Simulation summary

## SiH2Cl2 adsorbed on Si-terminated MnP-type RhSi(011) (axes b < a < c) precovered with 4.4 CH2CHCH2 per nm², slab area 1.58 × 10⁻¹⁴ cm² per cell
optB88-vdW//rev-vdW-DF2 results
remark: the same calculation in rev-vdW-DF2 missed its lab check on clean surfaces; an adsorbed state may be short-lived
change in adsorption energy from the clean surface (positive if weaker): 0.04 eV

## MoOF4 adsorbed on Mo(110) precovered with 10.7 O per nm², 1.12 nm² cell
optB88-vdW//rev-vdW-DF2 results
remark: the same calculation in rev-vdW-DF2 missed its lab check on clean surfaces; the layer rearranges into a higher form than its reference, and a lower one may exist; an adsorbed state may be short-lived; it may split as it lands; the layer has a lower arrangement that the search missed
change in adsorption energy from the clean surface (positive if weaker): 2.06 eV

## adsorbed Co(CH₂CHCH₂)(CO)₃ on CoSi(100) (mixed Co/Si termination, Cl precoverage 6.4 nm⁻²), slab area 1.56 × 10⁻¹⁴ cm² per cell
rev-vdW-DF2 results
remark: this method missed its lab check on clean surfaces; the surface itself rearranges; the layer rearranges into a higher form than its reference, and a lower one may exist; an adsorbed state may be short-lived
change in adsorption energy from the clean surface (positive if weaker): 1.37 eV

## SiH₃Cl at Ni-terminated Ni₂Si(100) (δ phase, b < a < c axis convention) precovered by 13.4 Si per nm², slab area 1.05 × 10⁻¹⁴ cm² per cell
rev-vdW-DF2 results
remark: this method missed its lab check on clean surfaces; it may split as it lands; it binds differently on the clean surface
change in adsorption energy from the clean surface (positive if weaker): 1.45 eV